Compound, Symmetry, Case, Functional, Remark, Result
Ga6 Sn1(100) surface, P4/nbm, film thickness 8.6 Å, PBEsol, doubtful, density of states within about 0.2 eV of the Fermi level 0.430 states/eV per atom
Au1 In2 Sb1 Sn2, R-3m, -, r2SCAN, -, density of states within about 0.2 eV of the Fermi level 0.383 states/eV per atom
ordered MoS1.5Se0.5, Pmc2_1, "2D slab, thickness of 2 layers", rVV10, doubtful, electron affinity 4.97 eV
In2 La3, Immm, -, mBEEF, doubtful: it includes the strain energy of another functional's geometry, energy of formation -0.55 eV per atom
CdZn3Se4, P-4m2, "Sb substituting for Zn (site 1 of 2), 4.17% Sb", r2SCAN, -, lattice constant a 4.118 Å; lattice constant c 11.59 Å; mean distance from the doped site to its 4 nearest neighbours 2.810 Å; change in volume per atom 1.779 %
Sc2TiZn6, P6/mmm, "(10-10) surface, 19.2 Å film", PBEsol, -, density of states within about 0.2 eV of the Fermi level 0.824 states/eV per atom; spin polarisation near the Fermi level -2.03 %; largest spin moment on one atom 0.295 μB
Bi2 Se2 Te1(100) surface, Immm, film thickness 12.7 Å, r2SCAN+D3(BJ), -, electron affinity 4.31 eV
Rh7 Ru1, Fm-3m, "neutral Ru-on-Rh antisite (Ru_Rh) (next to 12 Rh), 32 atoms/cell", PBEsol, -, density of states within about 0.4 eV of the Fermi level 1.253 states/eV per atom
Ba4 Bi1 O1 Sb1(100) surface, I4mm, film thickness 10.4 Å, r2SCAN+D4, -, electron affinity 1.71 eV
Cd2 Th1, P6/mmm, -, mBEEF, doubtful, density of states within about 0.2 eV of the Fermi level 0.848 states/eV per atom; mean Fermi velocity 4.214 10⁵ m/s
Au2 Pt7(0001) surface, P-31m, film thickness 13.7 Å, vdW-DF-C09, -, work function 5.96 eV
Co1 Fe2 Ni3(10-10) surface, P-3m1, film thickness 8.5 Å, HSE06, "doubtful: the cells may be in different spin or electronic states, so their differences needn't come from the stated change", work function 4.15 eV
Pd1 Sb5 Ti10, C2, "neutral Ti-on-Sb antisite (Ti_Sb) (next to 2 Pd and 8 Ti), 32 atoms/cell", r2SCAN, -, density of states within about 0.4 eV of the Fermi level 0.902 states/eV per atom
Cd3 Mg1 S1 Te3, R3m, -, PBEsol, -, elastic Debye temperature 172.8 K
Al7 Ni5 Rh2, P2/m, "neutral Ni-on-Al antisite (Ni_Al) (site 4 of 4), relative to the pure elements, supercell of 28 atoms", SevenNet-0 (machine-learned potential), -, defect formation energy 0.97 eV
Ir9 Pd1 W2, P4/mmm, "neutral Pd vacancy (V_Pd), 48 atoms/cell", HISS, -, density of states within about 0.4 eV of the Fermi level 0.404 states/eV per atom
Cu1 Mo1 Nb1 W1, F-43m, "Co incorporated on the Cu sublattice (Co_Cu), substituted fraction x = 1/8", PBEsol, -, substitution energy -0.63 eV
Ti2VSi2, P4/mbm, "As substituting for Si, 1 in 12", PBEsol, -, density of states within about 0.4 eV of the Fermi level 0.596 states/eV per atom
W2S3Te, -, sheet, mBEEF, doubtful, ionization potential 6.19 eV
Ba1 Ru1 Y3, P6_3/mmc, -, r2SCAN+rVV10+SOC, -, density of states within about 0.2 eV of the Fermi level 0.962 states/eV per atom
Co1 Fe5 Hf6, Immm, -, MACE-MPA-0 (machine-learned potential), -, lowest optical phonon at the zone centre (negative if imaginary) 78.23 cm⁻¹
C4 Hf1 Nb1 Ta2, Pmm2, "Ti incorporated on the Ta sublattice (Ti_Ta) (site 2 of 2), substituted fraction x = 1/8", r2SCAN, -, lattice constant a 3.178 Å; lattice constant b 4.498 Å; lattice constant c 6.380 Å; mean distance from the doped site to its 6 nearest neighbours 2.230 Å; change in volume per atom -0.450 %
ordered W0.625Mo0.375, Pmm2, "neutral W vacancy (V_W) (site 1 of 5), 32-atom simulation cell, W-rich chemical potentials", OFR2, doubtful: it includes the strain energy of another functional's geometry, defect formation energy 3.47 eV
HoTlSe2, R-3m, -, PBEsol, -, net moment 0.97 μB per atom